DFT results

With r2SCAN+U, with Eu²⁺ and U = 5 eV, we obtain for EuSi(PO4)2 (space group C2/m) a position of the lowest empty 4f level by r2SCAN+U of 13.1 eV and a position of the highest filled 4f level by r2SCAN+U of 2.3 eV.
With DFT-HSE06, we obtain for the rubidium cadmium antimonide RbCdSb (space group P4/nmm) a theoretical least direct gap of 0.18 eV.
Calculations on the radium cobalt oxide Ra3CoO5 (space group P6_3mc) with r2SCAN+U yield a net moment of 0.00 μB per atom.
Calculations on the rubidium silver nickel selenide RbAgNi4Se4 (space group P4/mmm) with r2SCAN+rVV10 yield a largest atomic moment of 0.81 μB, a magnetisation of 0.00 T, a size of the spin polarisation at Fermi level of 0.0 % and a lead of parallel spins over the best other order of -6 meV per magnetic atom.
Calculations on CoPd2Pt2 intermetallic (space group I4/mmm) with DFT-r2SCAN yield an energy of formation of -0.11 eV per atom.
Calculations on the cesium thallium niobium selenide CsTl2NbSe4 (space group I-42m) with r2SCAN+rVV10 yield a density of 5.94 g/cm³, an energy above competing phases of 12 meV/atom and a cohesive energy of 3.79 eV/atom.
Calculations on cobalt ludwigite (Co3O2(BO3)) with r2SCAN+U yield a density of 5.36 g/cm³ and an energy above competing phases of 27 meV/atom.
Calculations on HfSiO4 (space group I41/amd) with DFT-r2SCAN yield an electronic permittivity of 3.70, a lowest optical vibration at Γ of 142 cm⁻¹ and a highest vibration at Γ, with the longitudinal shift of 1111 cm⁻¹. Measurements on HfSiO4 (phase not stated) find an electronic permittivity of 3.8.
With r2SCAN+U, we obtain for MnFeO2(OH)2 (space group Fdd2) a density of 4.40 g/cm³ and an energy above competing phases of 26 meV/atom.
Calculations on the mercury oxide Hg3O (space group P3_121) with r2SCAN+rVV10 yield an energy of formation of -0.20 eV per atom.
Calculations on RbICl2 (space group R-3m) with DFT-r2SCAN yield a density of 3.48 g/cm³, an energy above competing phases of -27 meV/atom and a cohesive energy of 2.40 eV/atom.
With r2SCAN+rVV10, we obtain for the cesium silver tantalum sulfide Cs2AgTaS4 (space group P-1) a net moment of 0.00 μB per atom.
With DFT-HSE06, we obtain for the zinc iodide ZnI2 (space group I-42d) a theoretical least direct gap of 3.99 eV. Measurements on ZnI2 (I41/acd) find a band gap of 4.75 eV.
Calculations on the thallium platinum chloride Tl2PtCl4 (space group P4/mmm) with DFT-r2SCAN yield a density of 5.74 g/cm³, an energy above competing phases of 5 meV/atom and a cohesive energy of 3.12 eV/atom.
With DFT-r2SCAN, we obtain for Ti2VB4C (space group P6_3/mmc) a net moment of 0.00 μB per atom.
With DFT-r2SCAN, we obtain for the lithium barium titanium oxide Li2BaTiO4 (space group I-42m) a volume of 13.3 Å³ per atom.
With DFT-HSE06, we obtain for rhombohedral KNbO3 (space group R3m) a theoretical band gap of 3.90 eV.
Calculations on the tungsten chloride WCl3 (space group R-3) (element: W) with PBEsol+U+V yield a mean U by linear response of 3.12 eV, a mean V to the ligands by linear response of 0.21 eV and a d share of the valence-band top by PBEsol+U+V of 60 %.
With DFT-r2SCAN, we obtain for Na2Mn2Cl3F3 (space group R32) a largest altermagnetic splitting of 0.05 eV, a mean altermagnetic splitting of 0.011 eV and a lead of the best altermagnetic order over the best other of 7.0 meV per magnetic atom.
Calculations on Nb9O18I10 (space group C2/m) (no spin) with r2SCAN+rVV10 yield an energy of formation of -2.15 eV per atom.
Calculations on YbRe2 (space group P63/mmc) with DFT-r2SCAN yield a bulk modulus of 209 GPa.
Calculations on MnAlCrO4 spinel (space group Imma) with r2SCAN+U (remark: the magnetic order is undecided) yield a net moment of 0.00 μB per atom. In the lab, MnAlCrO4 (spinel, Fd-3m) shows a saturation moment per atom of 0.179 μB (0 K).
Calculations on the zinc manganese oxide Zn4MnO5 (space group P3m1) with r2SCAN+U yield an energy of formation of -1.75 eV per atom.
Calculations on Mg3Cr2Si3O12 (space group Ia-3d) with r2SCAN+U yield a largest atomic moment of 2.43 μB, a magnetisation of 0.00 T and a lead of parallel spins over the best other order of -1 meV per magnetic atom.